First-principles data

| Compound | Space group | Method | Remark | Highest optical phonon frequency at Γ [cm-1] |
|---|---|---|---|---|
| ThNF (thorium nitride fluoride) | R3̄m, no. 166 | r2SCAN meta-GGA | without LO-TO splitting | 560 |
| NiLaSi₂ | Cmcm, no. 63 | r2SCAN meta-GGA | without LO-TO splitting | 359 |
| SrCa2BiN | P4/mmm | r2SCAN+rVV10 | without LO-TO splitting | 319 |
| Co3VSe4 | R3m | r2SCAN meta-GGA | has imaginary modes; without LO-TO splitting | 337 |
| NbCr₃Cu₂S₈ | C2, no. 5 | r2SCAN meta-GGA | has imaginary modes; without LO-TO splitting | 405 |
| C15b SnCu₄Mg | - | r2SCAN meta-GGA | without LO-TO splitting | 311 |
| Mn₂CaP₂ | I4/mmm, no. 139 | r2SCAN meta-GGA | has imaginary modes; without LO-TO splitting | 318 |
| KY(NH2)4 | C2/c | r2SCAN meta-GGA | has imaginary modes; without LO-TO splitting | 3505 |
| Y₁₃Gd₃O₂₄ | P1, no. 1 | r2SCAN meta-GGA | without LO-TO splitting | 587 |
| CdC₂O₄ (cadmium oxalate) | P2₁/c, no. 14 | r2SCAN meta-GGA | without LO-TO splitting | 1627 |
| VMnCuS₄ | Imma, no. 74 | r2SCAN meta-GGA | without LO-TO splitting | 390 |
| SrGe₄O₉ | P321, no. 150 | r2SCAN meta-GGA | without LO-TO splitting | 920 |